DFT results

amorphous InGaZnO_x (In/Ga/Zn molar ratio 1/4/1), O atom (bonded to 3 Ga at 1.84 to 1.98 Å), pristine structure from quench run 8 / DFT-r2SCAN (remark: such values missed their lab check; a learned potential made the glass) / ¹⁷O quadrupole coupling C_Q (eQV_zz/h) 5.56 MHz / asymmetry parameter η of the electric field gradient tensor 0.55
amorphous InGaZnO_x (In/Ga/Zn molar ratio 2/3/1), O atom (bonded to 1 In and 2 Ga; 3.17 Å from the defect) at an O vacancy (charge +2; the missing O was bonded to 1 In and 2 Ga; nearest metals Ga at 1.9 Å, Ga at 2.3 Å, In at 2.5 Å, In at 3.0 Å and Ga at 3.2 Å) / DFT-r2SCAN (remark: such values missed their lab check; a learned potential made the glass) / ¹⁷O quadrupole coupling C_Q (eQV_zz/h) 4.73 MHz / asymmetry parameter η of the electric field gradient tensor 0.54
amorphous InGaZnO_x (In/Ga/Zn molar ratio 1/2/1), O atom (bonded to 2 Ga and 2 Zn; 3.00 Å from the defect) at interstitial H (charge -1; as H on metal; nearest metals Zn at 1.6 Å, Zn at 1.8 Å, Zn at 2.9 Å, In at 3.3 Å and Ga at 3.5 Å) / DFT-r2SCAN (remark: such values missed their lab check; a learned potential made the glass; usually not the lowest form at this charge; includes a lasting rearrangement of the glass) / ¹⁷O quadrupole coupling C_Q (eQV_zz/h) 2.76 MHz / asymmetry parameter η of the electric field gradient tensor 0.65
amorphous In-Ga oxide (In:Ga = 1:5), O atom (bonded to 1 In and 3 Ga; to 1 In and 2 Ga without the defect; 3.19 Å from the defect) at interstitial H (charge -1; as a hydroxyl; nearest metals Ga at 2.4 Å, Ga at 2.7 Å, In at 2.7 Å, Ga at 2.8 Å and In at 3.2 Å) / HSE06 on r²SCAN geometries (remark: such values missed their lab check; a learned potential made the glass; it may ionize in a larger cell; metals trap two of the electrons, and in HSE06 such forms are almost never as stable as charge +1) / ¹⁷O quadrupole coupling C_Q (eQV_zz/h) 4.74 MHz
amorphous InGaZnO_x (In/Ga/Zn molar ratio 4/1/1), O atom (bonded to 4 In; 2.65 Å from the defect) at an O vacancy with one H 3.7 Å away (charge -1; as H on metal; the missing O was bonded to 4 In; the metals nearest to the vacant site are Ga at 1.7 Å, In at 1.7 Å, In at 1.8 Å, In at 3.2 Å and Zn at 3.6 Å) / DFT-r2SCAN (remark: such values missed their lab check; a learned potential made the glass; it may ionize in a larger cell; metals trap two of the electrons, and in HSE06 such forms are almost never as stable as charge +1) / ¹⁷O quadrupole coupling C_Q (eQV_zz/h) -1.66 MHz / asymmetry parameter η of the electric field gradient tensor 0.38
Ga-Zn-O in the amorphous phase (Ga:Zn at. ratio 2:1), O atom (bonded to 2 Ga and 1 Zn; 3.74 Å from the defect) at interstitial H (charge +1; as a hydroxyl; nearest metals Ga at 2.4 Å, Ga at 2.4 Å, Ga at 2.6 Å, Ga at 2.9 Å and Ga at 2.9 Å) / LAK on r²SCAN geometries (remark: such values missed their lab check; a learned potential made the glass; includes a lasting rearrangement of the glass) / ¹⁷O quadrupole coupling C_Q (eQV_zz/h) 3.94 MHz
In-Ga-O in the amorphous phase (In:Ga at. ratio 3:1), O atom (bonded to 4 In at 2.14 to 2.45 Å), pristine structure from quench run 7 / DFT-r2SCAN (remark: such values missed their lab check; a learned potential made the glass) / ¹⁷O quadrupole coupling C_Q (eQV_zz/h) -3.94 MHz / asymmetry parameter η of the electric field gradient tensor 0.80
amorphous In-Ga-Zn oxide (In:Ga:Zn = 3:1:2), O atom (bonded to 2 In and 2 Zn; 3.90 Å from the defect) at interstitial H (charge -1; as H on metal; nearest metals In at 1.8 Å, Zn at 2.0 Å, Ga at 2.7 Å, In at 2.8 Å and Zn at 2.9 Å) / HSE06 on r²SCAN geometries (remark: such values missed their lab check; a learned potential made the glass; usually not the lowest form at this charge; includes a lasting rearrangement of the glass) / ¹⁷O quadrupole coupling C_Q (eQV_zz/h) -4.04 MHz